AuRhCa₄ (P4/mmm) | r2SCAN meta-GGA | density of states at the Fermi level 0.33 per eV per atom
NbMn3B2 (P6/mmm) | r2SCAN meta-GGA | density of states at the Fermi level 0.52 per eV per atom
Ca2Rh2Ge (Fdd2) | r2SCAN meta-GGA | density of states at the Fermi level 0.40 per eV per atom
Hf2NbTe (P4/mmm) | r2SCAN meta-GGA | density of states at the Fermi level 0.64 per eV per atom
AlB2-type HoB₂ | r2SCAN meta-GGA | density of states at the Fermi level 0.28 per eV per atom
Pt₂Pd₃Mg (P2₁/m) | r2SCAN meta-GGA | density of states at the Fermi level 0.89 per eV per atom
Zn₂Ir₄FeGe (P4/mmm) | r2SCAN meta-GGA | density of states at the Fermi level 0.17 per eV per atom
Al₂₄Zn₃O₄₀ (Cm) | r2SCAN meta-GGA | density of states at the Fermi level 0.14 per eV per atom